| Formula | Symmetry | System | Functional | Remark | Result | experiment |
|---|---|---|---|---|---|---|
| Ca1 O3 Pt1 | Cmcm | - | r²SCAN+rVV10 | - | net magnetic moment 0.0 μB/atom | - |
| Ac1 O3 Ru1 | Pnma | - | DFT-r2SCAN | - | volume 13 Å³/atom | - |
| Cs1 O5 Pd1 Rb1 Te1 | Pmmn | - | DFT-r2SCAN | - | formation energy -1.3 eV/atom | - |
| K2 O4 Rb1 V1 | Pnma | - | DFT-r2SCAN | - | hole self-trapping energy 0.62 eV; depth of the self-trapped hole's level 1.51 eV | - |
| Hg1 In2 S6 Sn1(101) surface | I41/amd | - | r²SCAN+rVV10 | - | surface energy 0.5 J/m2 | - |
| Mg5 O12 Zn7 | Pm | - | G0W0 from r²SCAN | - | computed band gap by G0W0 4.42 eV | - |
| CdInBr3 | Cmcm | - | r²SCAN+rVV10 | - | net magnetic moment 0.0 μB/atom | - |
| B2 C1 Zr2 | R-3m | - | DFT-r2SCAN | - | formation energy -1.0 eV/atom | - |
| Zn8Ge3SiO16 | P-4m2 | interstitial H | the study of a defect in DD-RSH-CAM (with r²SCAN's lattice and size correction) | - | interstitial hydrogen's donor level below the conduction-band bottom, by DD-RSH-CAM 0.13 eV; defect's acceptor level by DD-RSH-CAM, above the valence-band top 5.15 eV; defect's deepest level by DD-RSH-CAM, from the nearer band edge 0.13 eV; formation energy of interstitial H⁺ at the valence-band top, from H2 gas, by DD-RSH-CAM -2.85 eV | - |
| K1 Nd1 Te2 | R-3m | start: r²SCAN | GW (G0W0 from r²SCAN) | 4f levels left out | computed band gap 2.7 eV | - |
| Al3 C3 Sc1 | R3m | - | DFT-r2SCAN | - | shear modulus 136 GPa; Young's modulus 323 GPa | - |
| As26 Bi1 In27 | F-43m | - | HSEsol | - | computed band gap 0.3 eV | - |
| Se16 Tc1 Th1 Ti2 Zr4 | C2/m | - | r²SCAN+rVV10 | - | density 5.61 g/cm³; energy above competing phases 88 meV/atom; cohesive energy 5.08 eV/atom | - |
| Cl4 Mg1 Ra1 | I41/a | - | r²SCAN+rVV10 | - | density 3.65 g/cm³; energy above competing phases 43 meV/atom; cohesive energy 3.99 eV/atom | - |
| Hg2 I8 Mo3 | P-1 | - | r²SCAN+rVV10 | - | bulk modulus 11 GPa | - |
| Hf1 S3 Sn1 | Pnma | - | r²SCAN+rVV10 | - | density 4.47 g/cm³; cohesive energy 5.13 eV/atom | Hf1 S3 Sn1 (orthorhombic, Pnma): density = 5.578 g/cm³ (calculated from X-ray cell) |
| half-Heusler TiPtSn | F-43m | - | DFT-r2SCAN | - | net magnetic moment 0.0 μB/atom | - |
| YHf2GaN | Cmcm | (011) surface | DFT-r2SCAN | - | work function 3.5 eV | - |
| CuNi2GeTe8 | P-3m1 | - | r²SCAN+rVV10 | - | bulk modulus 58 GPa | - |
| C6 Na2 Ta5 | R-3m | - | DFT-r2SCAN | - | density 9.92 g/cm³; cohesive energy 7.09 eV/atom; states at Fermi level 0.293 per eV per atom | - |
| W2Te3Se | Pm | - | r²SCAN+rVV10 | - | volume 26 Å³/atom | - |
| Cu2 Na1 Sn1 | R-3m | - | r²SCAN+rVV10 | - | net magnetic moment 0.0 μB/atom | - |
| Au3 K1 S2 | P-3m1 | - | DFT-r2SCAN | - | bulk modulus 15 GPa | - |
| Ag6 Au5 B4 Pt19 | P31m | - | DFT-r2SCAN | - | volume 15 Å³/atom | - |